Calculated properties

With harmonic transition-state theory on optB88-vdW//rev-vdW-DF2, we obtain for the reaction Rh(EtCp)(cod)* + O* → Rh(cyclo[CH2CH2CHCHCH2CHCHCH])(EtCp)* + OH* on Rh(111) precovered with 7.6 O per nm² (1.57 nm² cell, cod: 1,5-cyclooctadiene) (remark: the same calculation in rev-vdW-DF2 missed its lab check on clean surfaces' barriers; includes a transfer of charge that depends on the cell, and is probably overstated; the layer has a lower arrangement that the search missed; the layer rearranges into a higher form than its reference, and a lower one may exist; the search may have missed a lower arrangement of the layer; may be too fast, as any rise to the separated fragments isn't counted) a log10 of the forward rate constant in s⁻¹ (200 °C, per site at unit coverages) of 5.0, a log10 of the forward rate constant in s⁻¹ (300 °C, per site at unit coverages) of 6.4 and a log10 of the forward rate constant in s⁻¹ (400 °C, per site at unit coverages) of 7.4.
With ωB97M-V/C-PCM//B3LYP-D4, we obtain for the Si–N bond-breaking reaction of Si(NH2)(OH)2-NHSiH3 (a cluster representing silicon nitride) with F⁻ and NH4⁺ in water (3 more waters included explicitly, 1 mol dm⁻³ etchant with its components already associated, proceeds associatively, not by the lowest path found) (remark: this method missed its lab check; ωB97M-V's Si-N barriers are far below those from measured etch rates) a Gibbs energy barrier at 25 °C (largest rise from the reactants or any minimum reached first) of 86.4 kJ/mol.
With RPBE, we obtain for the C40 TaSi2(0001) / 7 atomic planes of Ta-terminated rock-salt TaN(111) / C40 TaSi2(0001) junction (listed from the bottom up, matched at 3:7:3 surface cells, strained by up to 0.4%, each crystal's close-packed rows turned from the last one's by 17° then 17°) (remark: the same calculation in r2SCAN missed its lab check; an idealized interface) a work of adhesion (between the lower TaSi2 and the TaN) of 4.17 J/m².
Calculations on an As–Sb defect pair (As(Ge)–Sb(Ge)) in Ge-I (energetically preferred configuration in each charge state) with HSE06 (remark: the pair may not be bound) yield a relaxation volume (charge +2, Fermi level at the valence band top) of 16.0 Å³, a relaxation volume (charge +2, Fermi level at the conduction band bottom) of 32.2 Å³, a slope of the formation energy with tensile biaxial strain in the (001) plane (charge +2, Fermi level at the valence band top) of -94 meV/%, a slope of the formation energy with tensile strain under uniaxial stress along [110] (charge +2, Fermi level at the valence band top, minimum over orientations) of -47 meV/% and a slope of the formation energy with tensile strain under uniaxial stress along [110] (charge +2, Fermi level at the valence band top, maximum over orientations) of -45 meV/%.
With HSE06, we obtain for the N_O defect near the Al2O3-on-Al0.25Ga0.75N(0001) interface (depth 1.1 Å in a-Al2O3 from interface 2 with the N face (000-1) of Al0.25Ga0.75N, site with 3 Al neighbours) (remark: one site in one model; this method missed its lab check; includes rebonding) a mass-weighted displacement ΔQ between the charge states (+1/0) of 5.1 amu^½ Å.
Calculations on an O atom (bonded to 4 In; 3.51 Å from the defect) at an O vacancy holding one H (charge -1; as H on metal; the missing O was bonded to 2 In and 2 Ga; nearest metals In at 1.9 Å, Ga at 2.1 Å, In at 2.2 Å, Ga at 2.3 Å and Ga at 3.4 Å) in a-InGaO (In:Ga = 2:1) with r2SCAN (remark: such values missed their lab check; a learned potential made the glass; it may ionize in a larger cell; metals trap two of the electrons, and in HSE06 such forms are almost never as stable as charge +1; includes a lasting rearrangement of the glass) yield a quadrupole coupling C_Q of ¹⁷O of 4.17 MHz and a field-gradient asymmetry η of 0.46.
Calculations on an ordered monolayer of the phosphonic acid C12H11O3P (R-PO(OH)2 → RPO3H* + ½ H2, R = biphenyl-4-yl) on bare (0001)-oriented cobalt surface (3.17 molecules/nm², 1 per cell) with r²SCAN+rVV10 on rev-vdW-DF2 geometries (remark: not checked against measurements) yield a reaction energy per molecule (from the uncoated surface and the gas, negative if favourable) of -2.54 eV and a work function of the uncoated surface of 5.11 eV.
Calculations on the reaction O-H* + AlMe3 → O-AlMe2* + CH4 (first ligand exchange) on hydroxylated hexagonal La2O3(0001), with 10.0 OH per nm² (1.20 nm² cell) with r²SCAN+rVV10 yield a H-C distance at the transition state (a bond that the reaction forms) of 1.74 Å, a Al-O distance at the transition state (a bond that the reaction forms) of 1.89 Å, a O-H distance at the transition state (a bond that the reaction breaks) of 1.03 Å, a Al-C distance at the transition state (a bond that the reaction breaks) of 2.37 Å and a lower bound on the transition state's imaginary frequency of 217 cm-1.
Calculations on gaseous AsCl2(OiPr) (name: dichloro(isopropoxy)arsine) with B2GP-PLYP-D3(BJ)//ωB97X-D3(BJ) (remark: not checked against measurements) yield a vertical ionization energy of 10.45 eV, an adiabatic electron affinity of 1.32 eV and an anion vertical detachment energy of 3.37 eV.
With G0W0@ωB97X-D3(BJ)//ωB97X-D3(BJ), we obtain for gaseous IrI(CO)2 (name: dicarbonyliodoiridium) (remark: not checked against measurements) a binding energy of occupied level 13 (counted from the highest, with levels of like energy grouped) of 21.2 eV and a binding energy of occupied level 14 (counted from the highest, with levels of like energy grouped) of 35.4 eV.
Calculations on a free-standing 0.46 nm diameter [110] nanowire of PtAl2 in Fm-3m (4 atoms per repeat, as Al3Pt) with r2SCAN (remark: another spin state competes) yield a density of states at the Fermi level of 0.830 states/(eV atom).
With r2SCAN, we obtain for an In atom (with a share of the trapped electrons; neighbours O at 2.16, 2.18 and 2.21 Å; nearest metal Zn at 3.06 Å; 2.33 Å from the defect) at an O vacancy holding two H (charge 0; as one H on metal and a hydroxyl; the missing O was bonded to 2 In and 1 Ga; nearest metals Ga at 1.9 Å, In at 2.3 Å, In at 2.5 Å, Zn at 3.2 Å and Zn at 3.8 Å) in amorphous In-Ga-Zn-O (In:Ga:Zn = 5:1:6) (remark: not checked against measurements; a learned potential made the glass; it may ionize in a larger cell; with the core hole its sign may differ) an initial-state In 1s binding-energy shift (relative to its element's mean in the defect-free film) of -0.18 eV and an initial-state In 1s binding-energy shift (relative to the same atom without the defect) of -0.17 eV.
Calculations on the reaction SiH3* → SiH2* + H* (decomposition of an adsorbed fragment; the group's H moves to a surface C atom that is bonded to its site) at two bonded surface atoms (C-SiH3 and bare C) on otherwise H-terminated (110) face of diamond (periodic cell with a 1.07 nm² cross section) with HSE06-D3(BJ)//r²SCAN+rVV10 with a ωB97M-V cluster correction (remark: r2SCAN+rVV10 missed its lab check on barriers; the reference surface relaxed to a lower form) yield an activation barrier of 1.12 eV and a reverse barrier of 1.28 eV.
With PBE0-D3(BJ)//ωB97X-D3(BJ), we obtain for the protolytic elimination of HCl from Rh(NH2)2Cl + NH3 to form Rh(NH2)3 in the gas phase (remark: the same calculation in ωB97M-V missed its lab check on activation energies; DFT didn't confirm the whole path; the saddle lies below the separated products; part of the path wasn't followed, so the barrier may be higher) a transition-state enthalpy at 298 K (relative to the separated reactants, singlet path) of 35.6 kJ/mol.
With r²SCAN molecular dynamics, we obtain for one impact of a neutral 25 eV Ar atom on β-Si3N4(0001) with 6.0 NH2 and 6.0 NH groups per nm², F-substituted at 6.0 NH2 sites per nm² (normal impact, in-plane distance from the aim point 0.14 Å for H (height 0.7 Å) and 0.53 Å for N (depth 0.2 Å), sample at 0 K, depths referenced to the topmost host atom, negative outward) (remark: the total energy wasn't well conserved; one trajectory, not a mean) a gain in potential energy (at 43.9 fs) of 15.05 eV, a gain in potential energy (at 73.1 fs) of 16.27 eV, a gain in potential energy (at 114.6 fs) of 9.92 eV, a gain in potential energy (at 144.5 fs) of 8.34 eV, a gain in potential energy (at 158.2 fs) of 8.41 eV and a gain in potential energy (at 185.9 fs) of 6.38 eV.
With PBEsol on HSE06 geometries, we obtain for a Ba–W defect pair (Ba(Hf)–W(Hf)) in monoclinic HfO2 (charge -2, spin 1, about C1 symmetry, nucleus: Hf with 7 O at 2.06 to 2.27 Å, 3.41 Å from the atom with the most spin) (remark: hardly checked against measurements for such a metal; the isotropic part lacks core polarization) an isotropic ¹⁷⁷Hf hyperfine coupling a of 6.76 MHz and an axial ¹⁷⁷Hf hyperfine coupling b (A∥ = a + 2b) of -0.21 MHz.
Calculations on a C atom (bonded to 3 H and N; one of 6 alike) of intact adsorbed HfCp(NMe2)3 on bare Ir(111) (coverage 0.98 per nm²) with r²SCAN ΔSCF on r²SCAN+rVV10 geometries (remark: not checked against measurements; partly dissociated, with a bond stretched by over 18%) yield a core-level C 1s binding-energy shift (relative to C bonded to 3 H and N in gaseous HfCp(NMe2)3, after adding the adsorbate-free surface's work function) of -0.26 eV, an initial-state part of the C 1s shift (relative to C bonded to 3 H and N in gaseous HfCp(NMe2)3, after adding the adsorbate-free surface's work function) of 1.89 eV and a final-state (screening) part of the C 1s shift (relative to C bonded to 3 H and N in gaseous HfCp(NMe2)3, after adding the adsorbate-free surface's work function) of -2.15 eV.
With LAK on r²SCAN geometries, we obtain for an O atom (neighbours Zn at 1.84 Å (which has 3 O), Ga at 1.94 Å (5 O), In at 2.19 Å (6 O); 2.63 Å from the defect) at interstitial H (charge -1; as H on metal; nearest metals Zn at 1.8 Å, In at 2.0 Å, Zn at 2.0 Å, Ga at 3.1 Å and Zn at 3.6 Å) in amorphous In-Ga-Zn-O (In:Ga:Zn = 1:3:2) (remark: such values missed their lab check; a learned potential made the glass; usually not the lowest form at this charge; includes a lasting rearrangement of the glass; the sign means little, as η is near 1) a quadrupole coupling C_Q of ¹⁷O of -3.89 MHz and a field-gradient asymmetry η of 0.87.
With PBEsol, we obtain for magnesium at the coincidence-lattice interface between the (111) face of Cu and the (110) face of W (1 solute per 1.11 nm², 10:8 surface unit cell match, twist angle 5.3°, W strain -0.3% and -2.3%) (remark: the same calculation in r2SCAN missed its lab check; an idealized interface, with no sites tried inside the W; the conductor would break within itself first) a Rice-Wang change in the work of separation per solute atom (negative if embrittling) (solute on the Cu fracture surface) of -0.55 eV.
Calculations on Mn on Si's site in Si2N2O in Cmc21 (charge 0, spin 3/2, about C1 symmetry, nucleus: Si with 1 O at 1.62 Å and 3 N at 1.71 to 1.73 Å, 3.03 Å from the atom with the most spin) with PBEsol on HSE06 geometries (remark: the isotropic part lacks core polarization) yield an isotropic ²⁹Si hyperfine coupling a of -7.00 MHz and an axial ²⁹Si hyperfine coupling b (A∥ = a + 2b) of -0.93 MHz.
Calculations on a C atom (bonded to H, 2 C and Mo, and to Ru of the surface; C-C 1.47 Å, C-Mo 2.41 Å, C-surface Ru 2.25 Å) of intact adsorbed Mo(C6H6)2 on bare (0001)-oriented ruthenium surface (at a coverage of 0.99/nm²) with PBEsol ΔSCF on r²SCAN+rVV10 geometries (remark: its lab check passed, but had no case like this; partly dissociated, with a bond stretched by over 18%; at best metastable, as a reacted form is lower) yield a core-level C 1s binding energy (from the Fermi level, calibrated to one measured line) of 284.46 eV.
Calculations on a Zn atom (bonded to 3 O and 1 H; to 4 O without the defect; 1.57 Å from the defect) at an O vacancy holding one H (charge -1; as H on metal; the missing O was bonded to 1 In and 2 Zn; nearest metals Zn at 1.6 Å, Zn at 1.8 Å, In at 1.8 Å, Zn at 2.8 Å and In at 2.9 Å) in amorphous In-Ga-Zn oxide (In:Ga:Zn = 1:1:4) with r2SCAN (remark: such values missed their lab check; a learned potential made the glass; metals trap two of the electrons, and in HSE06 such forms are almost never as stable as charge +1) yield a quadrupole coupling C_Q of ⁶⁷Zn of 20.2 MHz and a field-gradient asymmetry η of 0.48.
With HISS, we obtain for a Si vacancy with added H near the interface of SiO2 on Si0.75Ge0.25(001) strained to Si (3.5 Å into the Si0.75Ge0.25 from interface 1) (remark: one site in one model; a nearby site is lower; a lower state of another sort isn't counted; the defect moves or rebonds away from this site; not checked against measurements) a binding energy (positive if bound) relative to a free H atom (charge +1 before and after) of 3.76 eV and a binding energy (positive if bound) relative to a free H atom (Fermi level at the CBM of Si0.75Ge0.25) of 3.81 eV.
With r²SCAN-D4//ωB97X-D3(BJ), we obtain for the gas-phase abstraction Nb((CH3)3CN)(N(CH3)2)3 + CH3 → Nb(CH3C(CH2)(CH3)N)(N(CH3)2)3 + CH4 (remark: the same calculation in ωB97M-V missed its lab check on activation energies) an activation enthalpy at 298 K (from separated reactants, doublet path) of 39.0 kJ/mol.
With r²SCAN on r²SCAN+rVV10 geometries, we obtain for a Cl atom (in Cl3Si; bonded to Si; one of 3 alike) of reacted SiCl4 (split into Cl3Si (on O) and CH3Cl (with CH3 from the slab, with no bond to the surface)) on α-cristobalite SiO2(101) with 4.9 OCH3 per nm² (coverage 0.61 per nm²) (remark: other products may be lower) a Bader charge of Cl (ground state) of -0.73 e, a Bader charge of Cl (with the core hole, counting its charge) of 0.04 e, an adsorbate's gain of Bader electrons with the core hole (which overstates the charge transfer) of 0.07 and a range of the initial-state Cl 2p3/2 shifts over the like atoms (highest less lowest) of 0.09 eV.
With r²SCAN+rVV10//rev-vdW-DF2, we obtain for SiH3 adsorbed on the Si-terminated (011) surface of MnP-type RhSi (axes b < a < c) with 10.1 F per nm² adsorbed beforehand (simulation cell of 1.58 nm² in the surface plane) (remark: the same calculation in rev-vdW-DF2 missed its lab check on clean surfaces; the surface itself rearranges; the layer rearranges into a lower form than its reference; the layer has a lower arrangement that the search missed; may include a further rebuilding of the surface) a formation energy (against SiH4(g) and H2(g)) of -1.53 eV.
Calculations on the aqueous conversion of [WO2(H3SiO4)2(OH)]⁻ (distorted trigonal bipyramidal, singlet, ligand bound by 2 O, protonated at O ×6) to [WO2(H2SiO4)(H3SiO4)(H2O)]⁻ (octahedral, singlet, ligand bound by 3 O, protonated at O ×5) (balanced by liquid water; ligand, in any protonation state: silicate) with LC-ωPBE-D3(BJ)/SMD//B3LYP-D4 with no outer waters (remark: not checked against measurements) yield a standard Gibbs energy change at 25 °C of 14.3 kJ/mol.
With r²SCAN+rVV10, we obtain for one Ar atom on free-standing monolayer h-BN with a 16-atom hole (four rings, fused as in pyrene) whose 10 rim atoms each carry one H (the relaxed defect's two sides differ, and one is called the upper, in its physisorption well on the way in from above) a height above the sheet's mid-plane of -0.63 Å, a lateral distance from the defect's centre of 0.71 Å, a Bader charge of Ar of 0.00 e, a shortest distance from the guest Ar to the sheet's H of 2.98 Å, a largest displacement of an atom of the sheet of 0.04 Å and a net spin moment of 0.00 μB.
Calculations on free-standing monolayer phosphorene with an Cr adatom with dielectric-dependent range-separated hybrid r²SCAN (remark: depends on the cell's size; the same atoms are lower as another defect; such values missed their lab check) yield a transition level above valence band (0/-1) of 2.00 eV, a transition level below conduction band (0/-1) of 0.15 eV and a transition level relative to the vacuum level (0/-1) of -3.76 eV.
With LAK ΔSCF on r²SCAN geometries, we obtain for an O atom (neighbours Ga at 1.76 Å (which has 4 O), Ga at 1.77 Å (4 O); 3.58 Å from the defect) at an O vacancy (charge +2; the missing O was bonded to 3 Ga and 1 Zn; nearest metals Ga at 2.4 Å, Ga at 2.4 Å, Ga at 2.5 Å, Zn at 2.7 Å and Zn at 3.0 Å) in a-GaZnO (Ga:Zn = 2:1) (remark: not checked against measurements; a learned potential made the glass; includes a lasting rearrangement of the glass; without the cell's charged background, about 0.2 eV higher per unit of positive charge) a core-level O 1s binding-energy shift (relative to its element's mean in the defect-free film) of -0.62 eV.
Calculations on the reaction Ti(N(CH3)2)3(Cp)* → Ti(N(CH3)2)2(Cp)* + N(CH3)2* on Si-terminated C54-TiSi2(111) precovered with 8.8 Si per nm² (simulation cell of 1.82 nm² in the surface plane) with optB88-vdW//rev-vdW-DF2 (remark: the same calculation in rev-vdW-DF2 missed its lab check on clean surfaces' barriers; the surface itself rearranges; the search may have missed a lower arrangement of the layer) yield an activation barrier from the adsorbed reactant of 0.49 eV, an energy of the transition state relative to the gas-phase reactant of -1.10 eV and an energy of the transition state less that on the clean surface, both relative to the gas of -0.48 eV.
With r2SCAN, we obtain for an In atom (with a share of the trapped electrons; neighbours O at 2.15, 2.22 and 2.33 Å; nearest metal Zn at 3.01 Å; 2.03 Å from the defect) at an O vacancy with one H 4.0 Å away (charge -1; as H on metal; the missing O was bonded to 2 In and 1 Ga; the metals nearest to the vacant site are Zn at 1.7 Å, In at 2.0 Å, In at 2.5 Å, Zn at 3.0 Å and Ga at 3.5 Å) in amorphous InGaZnO4 quenched at 270 K/ps (remark: such values missed their lab check, which had only other elements; a learned potential made the glass; it may ionize in a larger cell; metals trap two of the electrons, and in HSE06 such forms are almost never as stable as charge +1) a quadrupole coupling C_Q of ¹¹⁵In of 234 MHz and a field-gradient asymmetry η of 0.67.